Crystal & Case & Functional & Remark & Result \\
\hline
the reaction Ru(CH3CH(CH2)CH3)F4* → Ru(CH3C(CH2)CH3)F4* + H* on Al-terminated RuAl(100) & - & rev-vdW-DF2 & this method puts whole depositions too far uphill & reaction energy (each species adsorbed separately) -0.27 eV \\
C2 adsorbed on Mo(110) with an O precoverage of 14.3 nm⁻² & in-plane cell area 1.12 nm² & rev-vdW-DF2 & this method missed its lab check on clean surfaces; the surface itself rearranges; the layer rearranges into a higher form than its reference, and a lower one may exist; an adsorbed atom has sunk below the surface; the search may have missed a lower arrangement of the layer & formation energy (against CH4(g) and H2(g)) 4.65 eV; change in adsorption energy from the clean surface (positive if weaker) 3.05 eV \\
4H-silicon carbide & molybdenum substituting for silicon, Si(k) site, total magnetization 1 μ_B (q = +1) and 2 μ_B (q = 0) & DFT-r2SCAN & such values missed their lab check & emission width at 0 K (electron capture at charge +1) 0.38 eV; emission width at 0 K (hole capture at charge 0) 0.38 eV \\
2×1-reconstructed Si(100) with both atoms of each dimer terminated by one H apiece & reaction Ge2H6 → GeH2(GeH3)* + H* (opening one of the surface's Si-Si bonds), A = 1.18 nm² per cell & r2SCAN+rVV10 & this method missed its lab check on barriers & activation barrier (from the adsorbed state) 2.25 eV; transition-state energy (relative to the separated reactants) 1.90 eV \\